Computed values

| formula | space group | system | theory | ionization potential [eV] |
|---|---|---|---|---|
| Sn₇GeO₁₆ (110) | Immm, orthorhombic | top layer 4 O, then Sn₃Ge, from the bulk band edges | r²SCAN | 8.29 |